| crystal | symmetry | case | theory | remark | result |
|---|---|---|---|---|---|
| CSi | P6_3mc | substitutional O on the Si site at the (5,3) triple Shockley stacking fault on the (0001) plane, 4H polytype, Zhdanov symbol read towards the Si-terminated face, charge state q = 0 | HSE06 on r²SCAN geometries (VASP) | not checked against measurements | ΔE_seg = E(site nearest fault plane) − E(bulk hexagonal site) 0.000 eV; segregation energy at the most stable site near the fault (relative to the bulk hexagonal site, negative if bound) -0.007 eV |
| cyclo[CCH2CHCHCHCHCH2CH] adsorbed on Al/Cu-terminated θ-CuAl2(101) | - | - | r²SCAN+rVV10//rev-vdW-DF2 | the same calculation in rev-vdW-DF2 missed its lab check; the surface itself rearranges | formation energy referenced to gas-phase CH4 and H2 9.61 eV |